Simulation summary

| Compound | Space group | Functional | Result |
|---|---|---|---|
| C₁₄H₆Ag₂N₂O₁₀U | P1̄ | r2SCAN+rVV10 | calculated smallest direct gap 1.74 eV; calculated band-gap energy (incl. SOC) 1.51 eV |
| K2Fe2O(BO3)2 | P321 | HSE06 hybrid DFT | calculated smallest direct gap 4.53 eV |
| lithium lead neptunium oxide (Li₂PbNpO₆) | R3 | HSE06 hybrid DFT | calculated smallest direct gap 2.96 eV |
| Ce2 Li2 O2 Se1 Te1 | P4mm | HSE06 hybrid DFT | calculated smallest direct gap 2.69 eV |
| Cl2 Cr2 O1 | Fddd | HSE06 hybrid DFT | calculated smallest direct gap 4.06 eV |
| Mn1 O1 S4 Zn4 | Cm | HSE06 hybrid DFT | calculated smallest direct gap 2.60 eV |
| Hg1 O6 Se2 Tl2 | R3̄m | r2SCAN meta-GGA | calculated smallest direct gap 2.54 eV; calculated band-gap energy (incl. SOC) 2.47 eV |
| TlSc2F7 | Cmmm | HSE06 hybrid DFT | calculated smallest direct gap 6.46 eV; calculated band-gap energy (incl. SOC) 6.19 eV; calculated direct band gap with SOC 6.46 eV |
| cesium protactinium sulfide (Cs₅PaS₅) | C2 | HSE06 hybrid DFT | calculated smallest direct gap 3.18 eV; calculated band-gap energy (incl. SOC) 2.93 eV; calculated direct band gap with SOC 2.94 eV |
| Cs4Re6Se13 | C2/c | HSE06 hybrid DFT | calculated smallest direct gap 1.84 eV; calculated band-gap energy (incl. SOC) 1.79 eV; calculated direct band gap with SOC 1.79 eV |
| C6H5O3N | P21/m | HSE06 hybrid DFT | calculated smallest direct gap 3.87 eV; calculated band-gap energy (incl. SOC) 3.66 eV |
| magnesium zinc chloride (Mg₂ZnCl₆) | P3̄1m | HSE06 hybrid DFT | calculated smallest direct gap 6.27 eV; calculated band-gap energy (incl. SOC) 6.27 eV |
| Cs2LuF5 | C2/m | r2SCAN meta-GGA | calculated smallest direct gap 6.61 eV |
| Br2 F8 K1 | C2/m | HSE06 hybrid DFT | calculated smallest direct gap 1.35 eV |
| Cu1 F3 O2 | P2/m | HSE06 hybrid DFT | calculated smallest direct gap 0.88 eV |
| Cr4 Cu3 O24 P6 | P1̄ | HSE06 hybrid DFT | calculated smallest direct gap 3.26 eV |
| potassium europium iron hydride (KEuFeH₆) | F4̄3m | HSE06 hybrid DFT | calculated smallest direct gap 2.26 eV |
| platinum indium fluoride (PtInF₆) | C2/m | HSE06 hybrid DFT | calculated smallest direct gap 3.27 eV |
| francium vanadium chloride (FrVCl₃) | P6₃/mmc | HSE06 hybrid DFT | calculated smallest direct gap 4.44 eV; calculated band-gap energy (incl. SOC) 4.37 eV |
| NaBaLaCl6 | P-31c | HSE06 hybrid DFT | calculated smallest direct gap 6.69 eV; calculated band-gap energy (incl. SOC) 6.56 eV |
| At2 Lu2 Pb1 | P3̄m1 | HSE06 hybrid DFT | calculated smallest direct gap 1.14 eV; calculated band-gap energy (incl. SOC) 0.00 eV |
| barium gold neptunium oxide (BaAuNpO₆) | C2 | HSE06 hybrid DFT | calculated smallest direct gap 2.56 eV; calculated band-gap energy (incl. SOC) 2.24 eV; calculated direct band gap with SOC 2.26 eV |
| Na2ScTiS4 | P2/m | r2SCAN meta-GGA | calculated smallest direct gap 0.45 eV |
| thallium copper manganese chloride (TlCuMn₂Cl₈) | P3̄ | HSE06 hybrid DFT | calculated smallest direct gap 0.90 eV; calculated band-gap energy (incl. SOC) 0.77 eV |
| Mn6O5F7 | P1 | HSE06 hybrid DFT | calculated smallest direct gap 2.04 eV |
| As1 Cd1 I3 Zn2 | Pm | HSE06 hybrid DFT | calculated smallest direct gap 2.33 eV; calculated band-gap energy (incl. SOC) 2.21 eV; calculated direct band gap with SOC 2.21 eV |
| Br1 Cl3 Pu1 Rb1 | C2/m | r2SCAN+rVV10 | calculated smallest direct gap 0.94 eV; calculated band-gap energy (incl. SOC) 0.74 eV |
| BaLaCuTe2S | Cmcm | HSE06 hybrid DFT | calculated smallest direct gap 1.85 eV; calculated band-gap energy (incl. SOC) 1.16 eV; calculated direct band gap with SOC 1.72 eV |
| C₂₆H₄₀FeN₂O₂ | P1̄ | r2SCAN+rVV10 | calculated smallest direct gap 3.16 eV |
| C₃H₈ON₂ | Fdd2 | HSE06 hybrid DFT | calculated smallest direct gap 5.89 eV; calculated band-gap energy (incl. SOC) 5.87 eV |
| Ca2RhPuO6 | P21/c | r2SCAN+U | calculated smallest direct gap 0.80 eV; calculated band-gap energy (incl. SOC) 0.83 eV |
| silver neptunium oxide (Ag₂NpO₄) | C2/m | HSE06 hybrid DFT | calculated smallest direct gap 2.53 eV |